Calculated properties

r2SCAN on HSE06 geometries run on corundum (aluminium oxide), Ag_Al center, charge 0, spin 1, about C3 symmetry, nucleus: Ag with 6 O at 2.04 to 2.13 Å, part of the defect and with the most spin (remark: transition-metal guests' couplings missed their lab check; the orbital term is left out, and may be large) finished: axial ¹⁰⁷Ag hyperfine coupling b (A∥ = a + 2b) = 1.43 MHz